| crystal | symmetry | method | remark | highest Γ-point phonon frequency [cm^-1] |
|---|---|---|---|---|
| PdNi5 | C2/m | MACE-MPA-0 (machine-learned potential) | without LO-TO splitting | 267 |
| WMo6 | C2/m | PET-OMAD-S (machine-learned potential) | without LO-TO splitting | 249 |